Calculated properties

potassium protactinium chloride (K$_3$PaCl$_7$) (space group No. 8); r2SCAN+rVV10; formation energy per atom -2.3 eV/atom
yttrium nickel bismuth antimonide (Y$_4$Ni$_4$Bi$_3$Sb$_5$) (space group No. 115); r²SCAN; formation energy per atom -0.7 eV/atom
Cu-Zr-Sn compound Cu$_2$ZrSn (space group No. 194); r²SCAN; formation energy per atom -0.3 eV/atom
orthorhombic Ca2CeH8 (space group Immm); r²SCAN; formation energy per atom -0.6 eV/atom
Ti$_6$Sb$_2$S (space group No. 189); r²SCAN; formation energy per atom -0.7 eV/atom
monoclinic HoNi2B2 (space group C2/c); r²SCAN; formation energy per atom -0.6 eV/atom
copper chromium tin selenide (CuCrSnSe$_4$) (space group No. 74); r²SCAN; formation energy per atom -0.6 eV/atom
rubidium europium mercury selenide (RbEuHgSe$_3$) (space group No. 63); r2SCAN+rVV10; formation energy per atom -1.3 eV/atom
Cs$_2$Zn$_3$GeP$_4$ (space group No. 21); r2SCAN+rVV10; formation energy per atom -0.4 eV/atom
cesium cerium bromide (CsCeBr$_4$) (space group No. 63); r2SCAN+U; formation energy per atom -2.2 eV/atom
ZnMn5S8 (space group F-43m); r²SCAN; formation energy per atom -0.9 eV/atom
Sc10RuZn3 (space group P63/mmc); r²SCAN; formation energy per atom -0.3 eV/atom